DFT results

amorphous InGaZnO4 (cooled at 3 K/ps), In atom (neighbours O at 2.14, 2.18, 2.19, 2.23, 2.24 and 2.35 Å; nearest metal Ga at 2.96 Å; 4.55 Å from the defect) at interstitial H (charge 0; as H on metal; nearest metals Zn at 1.8 Å, Zn at 1.9 Å, In at 2.5 Å, Ga at 2.8 Å and Zn at 3.4 Å) by LAK on r2SCAN geometries (remark: a learned potential made the glass; the structure isn't a minimum in HSE06; the isotropic part lacks core polarization; this form is never the stable one in HSE06) -> isotropic ¹¹⁵In hyperfine coupling -34.4 MHz, principal ¹¹⁵In hyperfine value (smallest in size) -32.5 MHz, principal ¹¹⁵In hyperfine value (middle in size) -35.1 MHz, principal ¹¹⁵In hyperfine value (largest in size) -35.7 MHz